Computed values

the reaction NH3* → NH2* + H* on Rh(111) precovered with 1.9 (EtCp) per nm², 1.57 nm² cell
functional: rev-vdW-DF2
remark: not checked against measurements
ΔE$_{rxn}$ (species adsorbed separately): -0.02 eV

amorphous In-Ga oxide (In:Ga = 3:1), O atom (bonded to 4 In; 3.15 Å from the defect) at an O vacancy holding two H (charge +2; as one H on metal and a hydroxyl; the missing O was bonded to 3 In and 1 Ga; nearest metals In at 2.1 Å, Ga at 2.2 Å, In at 2.2 Å, In at 2.5 Å and In at 3.4 Å)
functional: HSE06 on r2SCAN geometries
remark: such values missed their lab check; a learned potential made the glass; the sign means little, as η is near 1
C_Q (e²qQ/h) of ¹⁷O: 2.74 MHz

W(110)/m-HfO$_2$(010)/W(110) MIM structure with 5.6 added oxygen atoms per nm², Hf atom (bonded to 6 O at 2.02 to 2.34 Å and 1 C at 2.23 Å; bonded to the added C; 3.1 Å into the monoclinic HfO2(010) from the electrode's outer plane) at C on O's site (1.5 Å outside the electrode's outer plane) in a stack
functional: LAK ΔSCF on r2SCAN geometries
remark: atoms' shifts narrowly missed their lab check; one small model of the interface; without the defect, a final state screened by an electron from the metal, up to 1 eV under the poorly screened one; the frozen core made Hf's shifts 21% too large in test molecules
Hf 4f BE shift vs. the same atom without the defect: -0.54 eV

pristine Ir(111), Cl atom (bonded to W; Cl-W 2.31 Å) of intact adsorbed WCl6, surface concentration Γ = 0.98 nm⁻²
functional: r2SCAN ΔSCF on r2SCAN+rVV10 geometries
remark: its lab check passed, but had no case like this; at best metastable, as a reacted form is lower
Cl 2p3/2 BE (vs. E$_F$, one-point calibration to experiment): 197.84 eV

4H-carborundum, $\mathrm{As_{Si}}$-$\mathrm{P_{Si}}$, 4H, q = 0, Si site with 4 C at 1.88–1.89 Å and Si site with 4 C at 1.89–1.90 Å
functional: r²SCAN
remark: such values missed their lab check
initial-state C 1s core-level shift ΔE$_B$ with respect to the perfect crystal for the atom at 1.4 Å from the defect centre: -0.47 eV
initial-state C 1s core-level shift ΔE$_B$ with respect to the perfect crystal for the atom at 2.1 Å from the defect centre: 0.56 eV
initial-state C 1s core-level shift (CLS) in binding energy vs. pristine bulk, mean over 2 atoms 2.6 Å from the defect centre: 0.47 eV
initial-state Si 2p core-level shift (CLS) in binding energy vs. pristine bulk, mean over 2 atoms 2.6 Å from the defect centre: -0.15 eV
initial-state C 1s core-level shift (CLS) in binding energy vs. pristine bulk, mean over 2 atoms 3.0 Å from the defect centre: 0.54 eV
initial-state C 1s core-level shift ΔE$_B$ with respect to the perfect crystal for the atom at 3.4 Å from the defect centre: 0.28 eV

interstitial H near the interface of SiO2 on the polar faces of 4H-SiC (model 3), 4.7 Å into the 4H-SiC from interface 2, the C face, (000-1), of 4H-SiC against SiO2, bonded to 1 C at charge +1, bonded to 3 Si at charge -1, Fermi level at the VBM of 4H-SiC, against H2 molecules
functional: HISS
remark: one site in one model; not checked against measurements
formation energy for a defect charge of +1: 0.41 eV
formation energy for a defect charge of 0: 3.17 eV
formation energy for a defect charge of -1: 4.76 eV

oxidative reaction of CH3C(O)OOH with the Si–H bond of SiH(SiH$_3$)(OH)–H (a molecular model of silicon) in aqueous medium, with 3 extra explicit solvent waters and 1 molar etchant, an alternative (concerted oxidation) to the lowest-lying pathway found
functional: ωB97M-V/C-PCM//B3LYP-D4
remark: this method missed its lab check; probably too high, as this functional overestimates saddles with a long O-O bond
activation free energy at 25 °C (largest rise from the reactants or any earlier minimum): 135.8 kJ mol⁻¹

diamond cubic Si (Fd-3m), Pt on Si's site next to S on Si's site, charge 0, spin 1, about C3v symmetry, nucleus: Si with 1 Pt at 2.32 Å and 3 Si at 2.34 to 2.36 Å, 2.32 Å from the atom with the most spin, mean of 3 alike
functional: PBEsol on HSE06 geometries
remark: the ground state is unsure; a mean over unlike nuclei or directions; not a gapped ground state in this method; sensitive to the k-mesh; rough, as it's sensitive to the k-mesh; the isotropic part lacks core polarization
isotropic part of the ²⁹Si hyperfine tensor: -23.7 MHz
anisotropic ²⁹Si hyperfine constant b (A∥ = a + 2b): -4.94 MHz

NH$_2$-terminated α-cristobalite SiO$_2$(101) at 4.9 NH$_2$ nm⁻², etch step (*O)SiF3 + HCl(g) → *OH + SiClF3(g) (HCl breaking the last Si-O back bond; once the site has reacted with 2 HF), simulation box with 1.63 nm² in-plane area
functional: r2SCAN+rVV10
remark: a proton is already shared or passed in the adsorbed state; the surface is metastable, as it has a lower form
barrier ZPE correction (referenced to the adsorbed initial state): -0.11 eV
zero-point energy correction to the adsorption energy prior to reaction: 0.15 eV

initially bare cubic TaN(100), then modified (added F: 5.2 per nm²), recoil ejection of F from the surface, kick along the outward normal to the F atom, which has 1 F-Ta bond to the surface and is outermost, 0.77 nm² cell at 0 K
functional: r2SCAN+rVV10 on r2SCAN geometries
remark: not checked against measurements; r2SCAN probably overstates the slab's magnetism
energy to remove a neutral F atom to infinity without relaxation: 6.07 eV

amorphous HfO$_2$ with 6.7 OH/nm², band of the O-H stretch of hydrogen-bonded OH bonded to two Hf (one mode per cell) at the reacting site before the step O-H* + SiMe3(NMe2) → O-SiMe3* + HNMe2, computational cell 1.2 nm² in area
functional: GGA-PBEsol
remark: not checked against measurements; one small patch, and a learned potential made the glass
IR band intensity per simulation cell (electric field along the surface normal): 6.5 km/mol

cubic nickel disilicide (NiSi$_2$) (Fm-3m), Cu diffusion via vacancies, substituting for Ni, as a complex with a vacant Ni site
functional: optB86b-vdW on r2SCAN geometries
remark: not checked against measurements; an upper bound; activation energies built on it missed their lab check
E$_m$ (3D): 2.94 eV
energy of the highest solute–vacancy exchange transition state above the lowest-energy solute–vacancy pair: 2.31 eV

reaction Mo((CH$_3$)$_3$CN)2(N(CH$_3$)$_2$)2* → Mo((CH$_3$)$_3$CN)2(CH$_3$NCH$_2$)(N(CH$_3$)$_2$)* + H* on Mo(321) precovered with 5.4 CH$_3$ per nm², slab area 1.67 × 10⁻¹⁴ cm² per cell
functional: harmonic transition-state theory on rev-vdW-DF2
remark: this method missed its lab check on clean surfaces' barriers; the layer rearranges into a higher form than its reference, and a lower one may exist; an adsorbed state may be short-lived; the barrier may be far too high, as the path may not begin at the reactant's lowest pose; the search may have missed a lower arrangement of the layer; may be too fast, as any rise to the separated fragments isn't counted
log10 of the forward rate constant in s⁻¹ at 200 °C: 2.1
log10 of the forward rate constant in s⁻¹ at 300 °C: 3.9
log10 of the forward rate constant in s⁻¹ at 400 °C: 5.3

O on N's site with added H near the interface of pseudomorphic Al0.25Ga0.75N on GaN(0001), interface 1 (Al$_{0.25}$Ga$_{0.75}$N on Ga-polar GaN(0001)), 4.2 Å into the GaN
functional: HISS
remark: one site in one model; not checked against measurements
energy released on binding a free H atom, with the defect in charge state +1 both before and after: -0.71 eV

reaction Ru(tmm)(CO)3(g) + Al(C2H5)3(g) → RuAl(s) + 5/2 CH3CCH(g) + 5/4 C2H4(g) + 3 CO(g) + 3 H2(g), tmm: trimethylenemethane
functional: CCSD(T) with measured sublimation enthalpies and rev-vdW-DF2's formation energy of the solid
enthalpy change of the reaction at 298 K: 5.56 eV

reaction Zr(cyclo[CCHCHCHCH])* → Zr* + cyclo[CCHCHCHCH]* on Al-terminated D023-ZrAl3(110)
functional: r2SCAN+rVV10//rev-vdW-DF2
remark: the same calculation in rev-vdW-DF2 missed its lab check
activation energy (E$_a$) relative to the adsorbed reactant state: 2.48 eV